Calculated properties

TiN(111) with NH adsorbed at 100% of the lattice positions that the next N atoms would occupy, Cl atom (in ClH2Si; bonded to Si; accepting 2 H bonds from N) of the adsorbed product of the step N-H* + SiH2Cl2 → N-SiH2Cl* + HCl, at a coverage of 1.08/nm² by RPBE ΔSCF on r²SCAN+rVV10 geometries (remark: its lab check passed, but had no case like this; an idealized termination; the product may have lower forms; the hole is probably overscreened in this small cell) → Cl 2p3/2 core-level binding energy relative to E_F (calibrated against one experimental peak) 200.27 eV